When cubic CaMg in Pm-3m, cubic is calculated with DFT (r2SCAN), the volume is 31.3 Å³/atom.
When Ge(Sb) in trigonal TlSbO3 in P-31c, trigonal is calculated with a hydrogen-like model (on r2SCAN+rVV10's band mass), the defect's deepest level, from the nearer band edge is 0.10 eV and the dopant's acceptor level above the valence-band top is 0.10 eV.
When cubic Fe2TiSi in Fm-3m, cubic is calculated with mTASK, the calculated excess of the least direct gap over the band gap in mTASK is 0.05 eV.
When the (001) surface of KPd2TlAl in I4/mmm is calculated with r2SCAN+rVV10, the surface energy is 0.15 J/m2.
When trigonal Na2IrB in P-3m1, trigonal is calculated with DFT (r2SCAN), the formation energy is 0.26 eV/atom.
We ran DFT (r2SCAN) on cubic ErNi2Sn in Fm-3m, cubic and found that its density is 10.30 g/cm³, its energy above competing phases is 61 meV/atom and its states at Fermi level is 0.66 per eV per atom.
In experiments on Zr3N4 (cubic (c-Zr3N4), I-43d), the band gap is 1.6 eV. We ran DFT (r2SCAN) on monoclinic Zr3N4 in P2/c, monoclinic and found that its calculated band gap is 1.03 eV.
When La2ON in I41/amd is calculated with DFT (r2SCAN), the formation energy is -2.36 eV/atom.